With r²SCAN, we obtain for tetragonal Rh$_{2}$VSn (space group I4/mmm, #139) an absorptive part of the interband relative permittivity at 0.5 eV of 105, an absorptive part of the interband relative permittivity at 0.75 eV of 50, an absorptive part of the interband relative permittivity at 1 eV of 31, an absorptive part of the interband relative permittivity at 1.25 eV of 26, an absorptive part of the interband relative permittivity at 1.5 eV of 28 and an absorptive part of the interband relative permittivity at 2 eV of 18.

With r2SCAN+rVV10, we obtain for monoclinic Ba$_{2}$TiSe$_{4}$ (space group P2$_{1}$/m, #11) an E$_{form}$ of -1.97 eV per atom.

With r²SCAN, we obtain for orthorhombic VNiPt$_{2}$ (space group Pmmn, #59) an optical dielectric constant (real part, 633 nm) of -3.0 and an imaginary dielectric function ε$_{2}$(633 nm) of 57.

Calculations on tetragonal Ti$_{2}$Mn$_{2}$Ir$_{2}$ZnAl (space group P-4m2, #115) with r²SCAN yield an absolute local spin moment on Mn including SOC of 3.65 Bohr magnetons.

With r2SCAN+rVV10, we obtain for hexagonal ordered BaPdSb$_{0.5}$As$_{0.5}$ (space group P-6m2, #187) a mean net atomic charge of Ba from Bader analysis of 1.32 e, a mean net atomic charge of Pd from Bader analysis of -0.63 e, a mean net atomic charge of Sb from Bader analysis of -0.48 e and a mean net atomic charge of As from Bader analysis of -0.89 e.

Experimentally, MgTiO3 (R-3) has a density of 4 g/cm³. With r²SCAN, we obtain for tetragonal MgTiO$_{3}$ (magnesium titanate) (space group I4/mcm, #140) a formation energy relative to the convex hull of 271 meV per atom, a cohesive energy E$_{c}$ of 5.95 eV per atom and a D$_{calc}$ of 3.84 g cm⁻³.

Calculations on WFeRh2 (space group P4/mmm) with r²SCAN yield a volume of 13.7 Å³/atom.

With r²SCAN, we obtain for monoclinic Ag$_{3}$OF (space group P2$_{1}$/c, #14) a b-axis hole effective mass of 0.48 m₀, a m* of holes at 8° from the a-axis of 2.9 m₀ and a hole effective mass at 8° from the c* axis of 14 m₀.

Calculations on tetragonal Sr$_{2}$Cu$_{4}$GaSn$_{3}$ (space group P-4m2, #115) with r²SCAN yield a mean net atomic charge of Sr from Bader analysis of 1.38 e, a mean net atomic charge of Cu from Bader analysis of -0.42 e, a mean net atomic charge of Ga from Bader analysis of -0.14 e and a mean net atomic charge of Sn from Bader analysis of -0.31 e.

Calculations on Y3RhPt2In2Ge (space group Amm2) with r²SCAN yield a CIE 1976 lightness of 74, an a* (CIELAB colour) of 0.00, a CIELAB b* of -1 and a CIELAB chroma of 1.

With r²SCAN, we obtain for rhombohedral LiAcMn$_{2}$H$_{8}$ (space group R-3, #148) a nearest-neighbour Mn–H distance of 1.83 Å, a nearest-neighbour Li–H distance of 1.87 Å and a nearest-neighbour Ac–H distance of 2.50 Å.

With r²SCAN, we obtain for tetragonal ZrTiCu (space group P4/mmm, #123) a bare conduction-electron plasma energy E$_{p}$ of 3.01 eV, a smallest eigenvalue of the unscreened plasma frequency tensor of 2.22 eV, a lowest plasmon frequency of 14.59 eV, a negative of the ratio of the real to the imaginary part of the permittivity at 633 nm of 0.17, a solar absorptivity of the opaque material of 38 % and a visible light transmission (VLT) through a 10 nm film of 17 %.